Relaxed structures from a DFT study of Be on Ge's site in Ge4Se3S (P-1)

They can include metastable forms and reference structures, such as a clean host or a free molecule. Learned potentials proposed many of the starting structures, and made any amorphous part.

A periodic cell (BeGe31S8Se24), relaxed in r2SCAN+rVV10:
64
Lattice="-11.7588 0.0165 -0.0215 3.5389 -2.9523 -10.8487 -3.7098 -11.5476 0.0072" pbc="T T T"
Ge -5.905 -13.427 -9.569
Ge -1.072 -7.658 -9.563
Ge -6.969 -7.64 -9.576
Ge -3.432 -10.57 -9.454
Ge -4.527 -4.787 -9.467
Ge -9.293 -10.627 -9.438
Ge 1.427 -4.815 -9.427
Se -8.415 -13.798 -9.251
Se -9.464 -8.073 -9.255
Se -2.378 -13.824 -9.235
Se -0.052 -11.04 -9.237
Se -5.959 -10.9 -9.237
Se -3.574 -8.034 -9.241
Se -7.049 -5.101 -9.242
Se -1.12 -5.133 -9.237
Be -12.185 -13.07 -8.737
S -8.859 -10.931 -7.065
S -2.993 -10.928 -7.068
Se -6.524 -7.982 -7.061
Se -0.649 -7.991 -7.055
S -9.933 -5.172 -7.079
S -4.062 -5.144 -7.094
Se -1.749 -2.218 -7.067
Se -7.563 -2.261 -6.974
Ge -9.885 -7.59 -6.758
Ge -1.68 -4.759 -6.756
Ge -8.757 -13.337 -6.736
Ge -2.962 -13.348 -6.718
Ge -6.471 -10.521 -6.746
Ge -0.606 -10.517 -6.734
Ge -4.01 -7.555 -6.739
Ge -7.554 -4.812 -6.747
Ge -10.227 -9.732 -4.152
Ge -4.348 -9.741 -4.161
Ge -7.916 -6.922 -4.162
Ge -2.033 -6.93 -4.156
Ge -11.313 -3.955 -4.162
Ge -3.131 -1.157 -4.151
Ge -8.997 -1.141 -4.154
Ge -5.448 -3.95 -4.142
Se -4.309 -12.294 -3.864
Se -11.273 -6.5 -3.869
Se -5.4 -6.495 -3.861
Se -10.189 -12.268 -3.83
S -7.842 -9.337 -3.819
S -1.957 -9.347 -3.814
S -8.937 -3.56 -3.805
S -3.06 -3.569 -3.81
Se -4.863 -9.373 -1.673
Se -10.766 -9.346 -1.666
Se -2.466 -6.467 -1.651
Se -8.344 -6.449 -1.657
Se -11.854 -3.565 -1.676
Se -5.971 -3.582 -1.65
Se -9.431 -0.673 -1.657
Se -3.534 -0.68 -1.649
Ge -13.292 -9.679 -1.456
Ge -7.378 -9.695 -1.446
Ge -4.962 -6.855 -1.358
Ge -10.842 -6.815 -1.362
Ge -8.494 -3.915 -1.433
Ge -2.615 -3.933 -1.436
Ge -0.186 -1.049 -1.36
Ge -6.038 -1.054 -1.336

A periodic cell (BeGe31S8Se24, charge -2), relaxed in r2SCAN+rVV10 with forces of up to 0.14 eV/Å left:
64
Lattice="-11.7588 0.0165 -0.0215 3.5389 -2.9523 -10.8487 -3.7098 -11.5476 0.0072" pbc="T T T"
Ge -7.08 -7.596 -9.865
Ge -5.813 -13.416 -9.62
Ge -1.097 -7.644 -9.613
Ge -9.353 -10.585 -9.477
Ge -3.41 -10.588 -9.476
Ge -4.496 -4.799 -9.52
Ge 1.359 -4.726 -9.547
Se -8.333 -13.8 -9.281
Se -0.077 -11.026 -9.259
Se -5.928 -10.904 -9.253
Se -9.517 -8.05 -9.314
Se -3.579 -8.049 -9.273
Se -7.063 -5.084 -9.271
Se -1.211 -5.12 -9.273
Se -2.409 -13.791 -9.163
Be -11.969 -13.233 -9.196
Se -6.547 -7.978 -7.199
S -8.886 -10.909 -7.1
S -2.991 -10.886 -7.089
Se -0.633 -7.985 -7.094
S -9.948 -5.143 -7.134
S -4.103 -5.139 -7.13
Se -7.618 -2.199 -7.137
Se -1.785 -2.221 -7.096
Ge -6.489 -10.478 -6.761
Ge -0.598 -10.523 -6.773
Ge -4.068 -7.568 -6.761
Ge -9.868 -7.535 -6.784
Ge -1.712 -4.766 -6.781
Ge -7.605 -4.714 -6.751
Ge -8.859 -13.3 -6.695
Ge -3.046 -13.27 -6.522
Ge -4.223 -9.874 -4.314
Ge -1.996 -7.129 -4.198
Ge -7.88 -6.936 -4.207
Ge -3.027 -1.198 -4.209
Ge -10.284 -9.692 -4.094
Ge -5.394 -3.977 -4.133
Ge -12.871 -12.609 -4.024
Ge -11.388 -3.986 -4.019
Se -4.264 -12.366 -3.95
Se -10.287 -12.255 -3.876
S -7.843 -9.34 -3.868
Se -11.24 -6.577 -3.897
Se -5.366 -6.523 -3.866
S -1.927 -9.459 -3.757
S -3.024 -3.613 -3.805
S -9.002 -3.51 -3.815
Se -4.814 -9.507 -1.79
Se -2.42 -6.577 -1.695
Se -8.328 -6.428 -1.711
Se -5.974 -3.573 -1.675
Se -3.534 -0.699 -1.708
Se -10.628 -9.365 -1.608
Se -11.834 -3.631 -1.603
Ge -7.346 -9.727 -1.491
Ge -8.503 -3.913 -1.475
Se -9.434 -0.72 -1.48
Ge -4.875 -7.001 -1.354
Ge -10.823 -6.843 -1.401
Ge -2.515 -4.031 -1.402
Ge -6.041 -1.028 -1.404
Ge -13.149 -9.891 -0.83
Ge -11.704 -0.337 -0.211

A periodic cell (BeGe31S8Se24, charge -1, atomic moments summing to 0.5 μB), relaxed in r2SCAN+rVV10 with forces of up to 0.14 eV/Å left:
64
Lattice="-11.7588 0.0165 -0.0215 3.5389 -2.9523 -10.8487 -3.7098 -11.5476 0.0072" pbc="T T T"
Ge -7.01 -7.715 -9.701
Ge -5.856 -13.45 -9.569
Ge -1.068 -7.674 -9.599
Ge -9.326 -10.665 -9.494
Ge -3.41 -10.608 -9.465
Ge -4.455 -4.798 -9.489
Ge 1.349 -4.722 -9.423
Se -8.366 -13.829 -9.256
Se -0.07 -11.116 -9.303
Se -5.93 -10.924 -9.251
Se -9.483 -8.101 -9.287
Se -3.564 -8.054 -9.278
Se -7.003 -5.17 -9.237
Se -1.156 -5.143 -9.248
Se -2.492 -13.796 -9.12
Be -12.124 -13.282 -9.076
S -8.875 -10.958 -7.111
S -2.992 -10.872 -7.074
Se -6.524 -8.007 -7.14
Se -0.62 -8.036 -7.092
S -9.956 -5.169 -7.092
S -4.071 -5.164 -7.112
Se -7.622 -2.256 -7.113
Se -1.808 -2.228 -7.048
Ge -0.583 -10.582 -6.815
Ge -6.493 -10.535 -6.769
Ge -9.867 -7.59 -6.78
Ge -4.015 -7.593 -6.778
Ge -8.814 -13.37 -6.747
Ge -1.696 -4.767 -6.741
Ge -7.612 -4.744 -6.711
Ge -3.077 -13.246 -6.466
Ge -4.309 -9.832 -4.27
Ge -2.011 -6.988 -4.186
Ge -7.899 -6.917 -4.177
Ge -3.033 -1.174 -4.225
Ge -10.251 -9.694 -4.147
Ge -5.396 -3.966 -4.139
Ge -9.113 -1.091 -4.068
Ge 0.377 -3.908 -4.011
Se -4.273 -12.312 -3.911
Se -10.261 -12.24 -3.864
Se -11.269 -6.479 -3.903
Se -5.384 -6.51 -3.852
S -1.918 -9.397 -3.831
S -7.847 -9.328 -3.848
S -3.012 -3.595 -3.817
S -8.977 -3.508 -3.822
Se -4.834 -9.451 -1.759
Se -10.734 -9.3 -1.671
Se -2.435 -6.501 -1.686
Se -8.345 -6.41 -1.688
Se -5.963 -3.558 -1.676
Se -3.498 -0.699 -1.712
Se -11.825 -3.548 -1.586
Ge -7.342 -9.735 -1.477
Ge -8.495 -3.883 -1.474
Se -9.366 -0.598 -1.534
Ge -13.257 -9.628 -1.441
Ge -4.909 -6.94 -1.351
Ge -10.852 -6.756 -1.408
Ge -2.531 -3.942 -1.422
Ge -6.012 -1.023 -1.39
Ge -11.634 -0.736 -0.332

A periodic cell (BeGe31S8Se24), relaxed in r2SCAN+rVV10:
64
Lattice="-11.7588 0.0165 -0.0215 3.5389 -2.9523 -10.8487 -3.7098 -11.5476 0.0072" pbc="T T T"
Ge -11.752 -13.463 -9.554
Ge -5.871 -13.434 -9.493
Ge -3.495 -10.569 -9.46
Ge -6.947 -7.653 -9.52
Ge -1.072 -7.652 -9.506
Ge -9.29 -10.561 -9.431
Ge -4.511 -4.79 -9.419
Ge 1.368 -4.831 -9.41
Se -8.359 -13.808 -9.188
Se -2.481 -13.842 -9.219
Se -0.053 -10.95 -9.245
Se -5.991 -10.9 -9.182
Se -9.449 -8.035 -9.245
Se -3.583 -8.031 -9.233
Se -7.032 -5.13 -9.196
Se -1.155 -5.142 -9.18
Be -1.061 -10.204 -7.502
S -2.904 -10.912 -7.072
S -9.956 -5.179 -7.061
S -8.898 -10.906 -7.048
Se -0.633 -8.143 -6.986
Se -6.529 -7.976 -7.012
S -4.062 -5.148 -7.047
Se -7.624 -2.171 -7.045
Se -1.684 -2.206 -7.002
Ge -8.822 -13.32 -6.694
Ge -2.846 -13.334 -6.726
Ge -6.515 -10.52 -6.69
Ge -9.869 -7.62 -6.744
Ge -3.999 -7.565 -6.712
Ge -7.575 -4.725 -6.709
Ge -1.674 -4.748 -6.694
Ge -10.249 -9.695 -4.109
Ge -4.332 -9.744 -4.126
Ge -2.02 -6.968 -4.14
Ge -7.903 -6.925 -4.143
Ge -11.315 -3.96 -4.141
Ge -5.441 -3.953 -4.136
Ge -3.116 -1.152 -4.144
Ge -9.026 -1.123 -4.125
Se -10.202 -12.256 -3.834
Se -4.307 -12.285 -3.824
S -1.952 -9.369 -3.765
S -7.859 -9.34 -3.786
Se -11.266 -6.503 -3.848
Se -5.391 -6.498 -3.844
S -3.054 -3.567 -3.803
S -8.933 -3.534 -3.792
Se -11.852 -3.576 -1.654
Se -4.874 -9.363 -1.646
Se -10.757 -9.342 -1.618
Se -2.461 -6.461 -1.645
Se -8.343 -6.445 -1.638
Se -5.966 -3.57 -1.642
Se -9.434 -0.678 -1.624
Se -3.554 -0.682 -1.64
Ge -13.285 -9.685 -1.41
Ge -7.392 -9.697 -1.414
Ge -8.481 -3.912 -1.415
Ge -2.612 -3.932 -1.426
Ge -10.846 -6.813 -1.337
Ge -4.957 -6.833 -1.332
Ge -0.176 -1.066 -1.319
Ge -6.056 -1.04 -1.346

A periodic cell (BeGe31S8Se24, charge -2), relaxed in r2SCAN+rVV10 with forces of up to 0.11 eV/Å left:
64
Lattice="-11.7588 0.0165 -0.0215 3.5389 -2.9523 -10.8487 -3.7098 -11.5476 0.0072" pbc="T T T"
Ge -11.791 -13.389 -9.608
Ge -5.971 -13.32 -9.629
Ge -9.366 -10.523 -9.46
Ge -6.981 -7.569 -9.534
Ge -4.67 -4.712 -9.536
Ge -3.46 -10.571 -9.377
Ge -1.054 -7.694 -9.447
Ge 1.376 -4.826 -9.352
Se -2.505 -13.835 -9.207
Se -9.468 -8.004 -9.176
Se -3.559 -8.034 -9.192
Se -1.152 -5.17 -9.176
Se -8.441 -13.738 -9.127
Se -5.975 -10.854 -9.061
Se -0.069 -10.927 -9.075
Se -7.107 -5.09 -9.028
S -4.065 -5.122 -7.091
S -8.858 -10.926 -6.989
S -2.877 -10.922 -7.026
Be -0.814 -10.411 -7.007
Se -0.653 -8.142 -6.952
Se -6.505 -7.923 -7.001
S -10.062 -5.129 -6.954
Se -7.587 -2.207 -6.997
Se -1.743 -2.209 -7.043
Ge -2.951 -13.349 -6.71
Ge -3.984 -7.505 -6.693
Ge -1.702 -4.739 -6.696
Ge -9.926 -7.559 -6.64
Ge -5.024 -1.84 -6.612
Ge -6.45 -10.402 -6.486
Ge -7.743 -4.7 -6.284
Ge -10.465 -10.15 -5.194
Ge -12.373 -12.264 -5.142
Ge -11.255 -4.105 -4.18
Ge -1.969 -7.05 -4.063
Ge -7.857 -7.023 -4.109
Ge -5.414 -3.941 -4.084
Ge -3.063 -1.115 -4.075
Se -10.139 -12.316 -4.001
Ge -4.29 -9.755 -4.009
S -7.648 -9.35 -3.891
S -8.927 -3.752 -3.946
Se -11.237 -6.644 -3.762
Se -5.342 -6.462 -3.795
S -3.038 -3.539 -3.752
Se -4.275 -12.282 -3.711
S -1.906 -9.416 -3.625
Se -6.035 -3.514 -1.652
Ge -7.451 -9.607 -1.565
Se -8.282 -6.535 -1.602
Se -2.432 -6.438 -1.57
Ge -8.548 -3.967 -1.622
Se -11.791 -3.611 -1.641
Se -9.384 -0.716 -1.581
Se -3.644 -0.627 -1.629
Se -10.72 -9.444 -1.543
Se -4.87 -9.32 -1.544
Ge -2.544 -3.905 -1.386
Ge -6.18 -0.939 -1.437
Ge -4.938 -6.789 -1.29
Ge -13.181 -9.795 -1.218
Ge -10.769 -6.975 -1.23
Ge -0.042 -1.112 -1.189

A periodic cell (BeGe31S8Se24), relaxed in r2SCAN+rVV10:
64
Lattice="-11.7588 0.0165 -0.0215 3.5389 -2.9523 -10.8487 -3.7098 -11.5476 0.0072" pbc="T T T"
Ge -11.76 -13.424 -9.549
Ge -5.902 -13.42 -9.534
Ge -9.317 -10.554 -9.46
Ge -3.445 -10.571 -9.454
Ge -1.092 -7.653 -9.549
Ge -6.964 -7.648 -9.529
Ge -4.532 -4.777 -9.45
Ge 1.353 -4.805 -9.451
Se -2.512 -13.816 -9.254
Se -8.398 -13.79 -9.222
Se -5.968 -10.896 -9.226
Se -0.081 -10.903 -9.238
Se -9.463 -8.021 -9.244
Se -3.589 -8.036 -9.237
Se -7.05 -5.123 -9.219
Se -1.168 -5.128 -9.231
S -8.889 -10.906 -7.08
S -2.997 -10.929 -7.094
S -9.969 -5.124 -7.091
S -4.081 -5.141 -7.069
Se -6.536 -7.976 -7.023
Se -0.661 -8 -7.041
Se -7.648 -2.184 -7.046
Se -1.729 -2.209 -7.036
Ge -2.91 -13.36 -6.756
Ge -0.6 -10.547 -6.751
Ge -8.84 -13.32 -6.73
Ge -6.504 -10.522 -6.735
Ge -4.015 -7.556 -6.728
Ge -9.906 -7.537 -6.746
Ge -1.699 -4.756 -6.736
Ge -7.588 -4.719 -6.739
Ge -4.346 -9.749 -4.164
Ge -7.936 -6.936 -4.189
Ge -2.031 -6.931 -4.161
Ge -5.444 -3.952 -4.156
Ge -3.073 -1.163 -4.199
Ge -10.329 -9.72 -4.137
Ge 0.434 -3.883 -4.106
Se -10.315 -12.276 -3.868
Se -5.409 -6.5 -3.867
Se -11.274 -6.443 -3.866
Se -4.253 -12.291 -3.846
S -7.918 -9.35 -3.838
S -1.969 -9.355 -3.799
S -3.047 -3.578 -3.82
S -8.934 -3.456 -3.788
Be -8.567 -1.507 -3.36
Se -4.911 -9.352 -1.686
Se -8.344 -6.475 -1.675
Se -2.48 -6.457 -1.66
Se -3.532 -0.69 -1.701
Se -10.792 -9.322 -1.65
Se -11.856 -3.563 -1.644
Se -5.95 -3.585 -1.645
Se -9.467 -0.642 -1.619
Ge -7.423 -9.7 -1.472
Ge -13.302 -9.645 -1.443
Ge -10.853 -6.794 -1.365
Ge -4.983 -6.83 -1.364
Ge -8.468 -3.967 -1.397
Ge -2.621 -3.925 -1.442
Ge -6.013 -1.05 -1.364
Ge -0.202 -1.063 -1.329

A periodic cell (BeGe31S8Se24, charge -2), relaxed in r2SCAN+rVV10 with forces of up to 0.11 eV/Å left:
64
Lattice="-11.7588 0.0165 -0.0215 3.5389 -2.9523 -10.8487 -3.7098 -11.5476 0.0072" pbc="T T T"
Ge -11.853 -13.32 -9.72
Ge -9.414 -10.535 -9.568
Ge -6.999 -7.679 -9.552
Ge -4.556 -4.832 -9.492
Ge 1.279 -4.646 -9.534
Ge -5.826 -13.523 -9.402
Ge -1.028 -7.62 -9.403
Se -8.388 -13.847 -9.307
Se -2.541 -13.715 -9.3
Se -0.102 -10.874 -9.257
Se -9.485 -8.007 -9.256
Se -7.08 -5.151 -9.269
Se -1.233 -5.065 -9.251
Se -5.826 -10.971 -9.238
Ge -3.252 -10.721 -9.236
Se -3.508 -8.119 -9.233
S -8.858 -10.945 -7.171
S -10.008 -5.013 -7.164
Se -7.699 -2.127 -7.19
Se -6.518 -8.028 -7.062
S -4.139 -5.192 -7.12
Se -0.62 -7.909 -6.948
Se -1.846 -2.231 -6.941
Ge -8.852 -13.341 -6.831
S -3.052 -10.856 -6.798
Ge -6.496 -10.595 -6.813
Ge -4.013 -7.584 -6.8
Ge -1.756 -4.707 -6.761
Ge -7.657 -4.628 -6.791
Ge -9.939 -7.418 -6.745
Ge -2.695 -12.989 -5.786
Ge -12.68 -10.772 -5.716
Ge -1.902 -6.938 -4.533
Ge -3.167 -1.259 -4.363
Ge -4.432 -9.714 -4.246
Ge -7.895 -6.935 -4.179
Ge -5.481 -4.011 -4.175
Ge -10.21 -9.693 -4.137
Ge 0.417 -3.905 -4.136
Se -10.332 -12.247 -3.885
S -1.99 -9.364 -3.884
Se -11.205 -6.435 -3.926
S -8.977 -3.382 -3.864
Be -8.843 -1.256 -3.864
Se -4.372 -12.271 -3.844
S -7.84 -9.333 -3.774
Se -5.4 -6.521 -3.798
S -3.097 -3.623 -3.841
Se -2.422 -6.482 -1.809
Se -3.57 -0.72 -1.784
Se -9.466 -0.625 -1.789
Se -4.821 -9.411 -1.733
Se -10.774 -9.3 -1.664
Se -8.368 -6.394 -1.685
Se -11.865 -3.573 -1.657
Se -6.011 -3.559 -1.691
Ge -8.529 -3.862 -1.509
Ge -13.281 -9.678 -1.428
Ge -10.869 -6.765 -1.393
Ge -2.628 -3.988 -1.436
Ge -6.065 -1.028 -1.414
Ge -7.325 -9.784 -1.331
Ge -0.145 -1.064 -1.26
Ge -4.836 -6.902 -1.232

A periodic cell (BeGe71S18Se54), relaxed in r2SCAN+rVV10:
144
Lattice="7.2487 8.5952 -10.8559 7.1351 8.7137 10.8612 10.3895 -8.62 10.8881" pbc="T T T"
S 5.504 6.394 -7.055
Se 7.828 9.332 -7.018
Ge 7.892 6.783 -6.713
Ge 10.352 9.735 -6.732
Ge 7.554 4.625 -4.121
Ge 10.023 7.593 -4.116
Se 10.081 5.038 -3.846
S 12.411 7.972 -3.79
Se 4.7 2.173 -1.637
Se 10.581 2.159 -1.628
Se 7.121 5.072 -1.628
Se 13 5.06 -1.621
Se 9.493 7.938 -1.627
Se 11.921 10.838 -1.622
Ge 2.173 1.846 -1.437
Ge 8.055 1.833 -1.425
Ge 13.932 1.828 -1.421
Ge 4.611 4.708 -1.356
Ge 6.965 7.616 -1.432
Ge 12.849 7.605 -1.42
Ge 11.767 13.382 -1.422
Ge 10.487 4.694 -1.346
Ge 9.409 10.474 -1.341
Ge 17.823 1.008 1.368
Ge 6.064 1.052 1.358
Ge 11.943 1.052 1.376
Ge 8.492 3.911 1.45
Ge 14.322 3.907 1.409
Ge 10.852 6.825 1.359
Ge 16.734 6.831 1.369
Ge 13.292 9.688 1.444
Ge 15.649 12.598 1.363
Se 3.556 0.684 1.635
Se 15.316 0.663 1.633
Se 17.752 3.54 1.637
Se 5.966 3.585 1.648
Se 8.341 6.456 1.638
Se 14.216 6.457 1.628
Se 10.766 9.36 1.645
Se 13.139 12.234 1.639
Se 9.437 0.68 1.655
Se 11.819 3.591 1.662
Se 16.639 9.351 1.676
Se 15.562 15.131 1.659
Be 16.74 4.272 3.385
S 4.14 -2.225 3.812
S 10.022 -2.223 3.823
S 3.048 3.564 3.799
S 8.92 3.552 3.822
S 14.887 3.564 3.796
S 7.845 9.328 3.802
S 13.721 9.324 3.815
Se 6.469 0.707 3.861
Se 12.383 0.722 3.871
Se 17.144 6.347 3.883
Se 5.376 6.49 3.852
Se 11.255 6.491 3.864
Se 10.175 12.264 3.854
Se 16.054 12.252 3.866
Ge 6.526 -1.846 4.141
Ge 8.992 1.124 4.145
Ge 14.937 1.129 4.118
Ge 5.43 3.936 4.139
Ge 7.906 6.904 4.128
Ge 13.788 6.896 4.131
Ge 10.232 9.71 4.135
Ge 12.702 12.681 4.131
Ge 18.581 12.659 4.146
Ge 12.413 -1.835 4.152
Ge 11.302 3.942 4.156
Ge 16.105 9.707 4.158
Ge 6.187 -3.983 6.738
Ge 12.068 -3.985 6.748
Ge 8.658 -1.016 6.739
Ge 5.099 1.802 6.74
Ge 10.989 1.789 6.744
Ge 7.572 4.766 6.736
Ge 13.474 4.752 6.748
Ge 9.899 7.571 6.739
Ge 12.369 10.535 6.737
Ge 18.247 10.516 6.744
Ge 14.539 -1.015 6.75
Ge 16.848 1.798 6.779
Ge 19.327 4.758 6.778
Ge 15.784 7.538 6.751
Se 8.714 -3.568 7.01
Se 14.596 -3.569 7.029
Se 7.628 2.213 7.013
Se 13.518 2.202 7.023
Se 12.425 7.983 7.014
Se 18.307 7.963 7.024
S 11.046 -0.635 7.067
S 16.924 -0.625 7.084
Se 19.386 2.196 7.051
S 9.959 5.145 7.065
S 15.853 5.123 7.099
S 21.713 5.124 7.096
S 14.754 10.914 7.066
S 20.631 10.901 7.07
Se 9.208 -6.444 9.23
Se 11.633 -3.543 9.238
Se 8.127 -0.664 9.23
Se 14.002 -0.673 9.239
Se 10.551 2.233 9.238
Se 7.043 5.114 9.226
Se 12.917 5.105 9.233
Se 9.463 8.015 9.231
Se 15.343 8.006 9.241
Se 21.224 7.998 9.249
Se 16.426 2.225 9.268
Se 18.803 5.1 9.263
Ge 11.476 -1 9.437
Ge 10.393 4.777 9.434
Ge 9.121 -3.909 9.516
Ge 8.04 1.872 9.513
Ge 13.912 1.861 9.53
Ge 16.271 4.774 9.467
Ge 6.952 7.65 9.505
Ge 12.832 7.64 9.517
Ge 18.713 7.637 9.531
Ge 15.377 -1.793 12.234
Ge 14.281 3.982 12.231
Ge 20.156 3.983 12.238
Ge 13.028 -4.703 12.319
Ge 11.922 1.064 12.319
Ge 17.8 1.072 12.319
Ge 16.721 6.848 12.316
Ge 22.599 6.829 12.321
Ge 10.841 6.854 12.304
Se 12.862 -2.166 12.494
Se 15.273 0.739 12.522
Se 11.771 3.608 12.513
Se 17.647 3.616 12.519
Se 14.194 6.519 12.514
Se 20.074 6.519 12.525
S 12.349 0.669 14.681
Se 14.684 3.638 14.733
Ge 12.427 -1.778 14.982
Ge 14.735 1.078 15.011
Ge 17.214 4.062 15.011
Ge 14.405 -1.047 17.614
Ge 16.878 1.919 17.606
Se 16.933 -0.634 17.889
S 19.263 2.303 17.941

A periodic cell (BeGe71S18Se54, charge -2), relaxed in r2SCAN+rVV10:
144
Lattice="7.2487 8.5952 -10.8559 7.1351 8.7137 10.8612 10.3895 -8.62 10.8881" pbc="T T T"
S 5.441 6.355 -7.069
Se 7.856 9.278 -7.048
Ge 10.404 9.653 -6.692
Ge 7.791 6.711 -6.601
Ge 7.492 4.64 -4.061
Ge 13.416 4.584 -4.103
Ge 9.989 7.592 -4.124
Ge 12.325 10.416 -4.112
Se 9.059 10.752 -4.078
Se 4.179 4.965 -3.856
S 6.563 7.759 -3.92
S 11.546 13.738 -3.89
Se 10.036 5.049 -3.836
S 12.386 7.976 -3.8
Se 9.416 8.012 -1.677
Se 11.818 10.882 -1.66
Se 4.695 2.135 -1.609
Se 10.565 2.157 -1.626
Se 7.118 5.008 -1.573
Se 12.981 5.056 -1.622
Ge 6.886 7.617 -1.606
Ge 11.735 13.447 -1.58
Ge 9.254 10.588 -1.491
Ge 2.183 1.829 -1.417
Ge 8.038 1.806 -1.429
Ge 13.918 1.766 -1.414
Ge 4.611 4.671 -1.353
Ge 12.823 7.611 -1.44
Ge 10.462 4.689 -1.348
Ge 17.759 1.099 1.307
Ge 11.928 1.049 1.351
Ge 6.052 1.061 1.363
Ge 10.842 6.82 1.352
Ge 16.736 6.794 1.396
Ge 13.271 9.677 1.432
Ge 15.626 12.596 1.367
Ge 8.459 3.913 1.453
Ge 14.384 3.893 1.478
Se 9.419 0.678 1.64
Se 14.221 6.438 1.642
Se 8.331 6.461 1.626
Se 10.747 9.351 1.616
Se 13.112 12.217 1.626
Se 3.541 0.676 1.66
Se 15.285 0.672 1.652
Se 5.935 3.582 1.718
Se 11.85 3.581 1.668
Se 16.621 9.329 1.667
Se 15.538 15.121 1.724
Se 17.701 3.575 1.787
S 7.812 9.35 3.739
S 4.148 -2.249 3.805
S 10.005 -2.228 3.823
S 3.028 3.528 3.809
S 8.924 3.55 3.823
S 14.904 3.558 3.836
S 13.705 9.309 3.808
Se 6.473 0.686 3.859
Se 12.312 0.714 3.875
Be 16.983 4.076 3.88
Se 17.124 6.368 3.887
Se 11.249 6.486 3.861
Se 16.037 12.227 3.87
Ge 6.534 -1.87 4.13
Ge 9 1.122 4.135
Ge 7.904 6.947 4.11
Ge 13.784 6.881 4.143
Ge 10.186 9.732 4.094
Ge 12.63 12.64 4.114
Ge 18.567 12.627 4.135
Ge 12.392 -1.851 4.161
Ge 14.835 1.131 4.173
Ge 11.308 3.937 4.158
Ge 5.447 4.009 4.249
Ge 19.626 6.92 4.192
Ge 16.088 9.68 4.157
Ge 19.062 4.313 5.646
Ge 17.181 2.16 5.754
Ge 14.636 -1.078 6.719
Ge 8.66 -1.007 6.748
Ge 11.022 1.801 6.74
Ge 13.525 4.723 6.748
Ge 12.063 -4.008 6.776
Ge 7.524 4.816 6.793
Ge 15.818 7.483 6.753
Ge 9.915 7.565 6.754
Ge 12.373 10.503 6.752
Ge 18.241 10.459 6.752
Se 8.695 -3.568 7.029
Se 7.594 2.242 7.012
Se 13.537 2.172 7.027
Se 18.332 7.928 7.042
Se 6.604 8.009 7.012
Se 12.445 7.954 7.02
S 11.048 -0.638 7.069
S 15.88 5.095 7.138
S 9.963 5.154 7.064
S 14.741 10.893 7.072
S 20.631 10.876 7.08
Se 16.487 2.191 9.149
Se 8.108 -0.652 9.228
Se 14.045 -0.703 9.221
Se 10.527 2.244 9.233
Se 18.846 5.032 9.172
Se 12.932 5.077 9.235
Se 21.256 7.948 9.238
Se 15.371 7.978 9.243
Se 9.197 -6.434 9.268
Se 11.614 -3.539 9.264
Se 7.091 5.115 9.287
Se 9.496 8.012 9.259
Ge 11.522 -0.979 9.432
Ge 10.4 4.79 9.422
Ge 9.096 -3.892 9.534
Ge 14.061 1.847 9.544
Ge 8.021 1.891 9.504
Ge 6.984 7.64 9.517
Ge 12.869 7.6 9.52
Ge 16.396 4.659 9.553
Ge 18.748 7.482 9.558
Ge 20.06 4.035 12.093
Ge 15.333 -1.792 12.191
Ge 17.721 1.12 12.218
Ge 14.268 3.974 12.191
Ge 12.918 -4.666 12.278
Ge 11.892 1.078 12.296
Ge 10.806 6.832 12.309
Ge 16.717 6.838 12.29
Ge 22.578 6.839 12.288
Se 12.826 -2.148 12.525
Se 15.22 0.742 12.508
Se 11.744 3.62 12.494
Se 17.572 3.652 12.522
Se 14.191 6.509 12.5
Se 20.045 6.547 12.509
Se 15.766 -2.096 14.715
S 12.319 0.751 14.681
Se 14.661 3.643 14.723
Se 20.513 3.647 14.66
Ge 14.714 1.097 15.019
Ge 17.191 4.06 15.026
Ge 14.467 -1.161 17.593
Ge 16.884 1.913 17.643
S 19.262 2.292 17.961

A periodic cell (BeGe31S8Se24), relaxed in r2SCAN+rVV10 with forces of up to 0.16 eV/Å left:
64
Lattice="-11.7588 0.0165 -0.0215 3.5389 -2.9523 -10.8487 -3.7098 -11.5476 0.0072" pbc="T T T"
Ge -5.76 -13.407 -9.55
Ge -11.772 -13.298 -9.571
Ge -9.446 -10.521 -9.501
Ge -7.009 -7.664 -9.539
Ge -1.096 -7.66 -9.515
Ge -4.507 -4.87 -9.479
Ge -3.431 -10.509 -9.391
Ge 1.386 -4.744 -9.407
Se -3.609 -7.979 -9.256
Se -8.29 -13.841 -9.243
Se -2.476 -13.747 -9.159
Se -5.952 -10.891 -9.243
Se -0.131 -10.867 -9.225
Se -9.512 -7.996 -9.211
Se -7.03 -5.136 -9.223
Se -1.132 -5.112 -9.228
S -8.923 -10.893 -7.112
S -9.924 -5.12 -7.052
S -4.051 -5.126 -7.094
Se -7.618 -2.134 -7.07
S -3.148 -10.813 -6.992
Se -6.547 -7.991 -7.029
Se -0.7 -7.926 -7.002
Se -1.715 -2.193 -7.037
Ge -6.514 -10.552 -6.753
Ge -4.055 -7.52 -6.76
Ge -8.869 -13.237 -6.655
Ge -9.916 -7.545 -6.662
Ge -1.643 -4.761 -6.735
Ge -7.534 -4.685 -6.728
Ge -2.929 -13.23 -6.616
Be -1.882 -9.508 -6.103
Ge -4.454 -9.734 -4.16
Ge -2.052 -6.872 -4.201
Ge -10.214 -9.711 -4.099
S -2.038 -9.328 -4.06
Ge -7.827 -6.935 -4.143
Ge -11.296 -3.96 -4.15
Ge -5.407 -4.029 -4.126
Ge -3.102 -1.202 -4.117
Ge -8.988 -1.109 -4.137
Se -10.162 -12.272 -3.867
Se -11.27 -6.502 -3.862
Se -4.307 -12.295 -3.829
S -7.825 -9.358 -3.775
Se -5.352 -6.531 -3.753
S -3.027 -3.614 -3.771
S -8.919 -3.518 -3.812
Se -2.367 -6.554 -1.662
Se -8.32 -6.449 -1.659
Se -11.829 -3.597 -1.657
Se -10.644 -9.365 -1.584
Se -4.763 -9.441 -1.64
Se -5.95 -3.591 -1.648
Se -9.392 -0.755 -1.607
Se -3.524 -0.701 -1.623
Ge -7.313 -9.712 -1.391
Ge -2.572 -4.018 -1.396
Ge -8.464 -3.921 -1.428
Ge -6.025 -1.071 -1.366
Ge -10.819 -6.827 -1.337
Ge -0.149 -1.08 -1.307
Ge -4.797 -6.968 -1.079
Ge -12.956 -9.95 -0.646
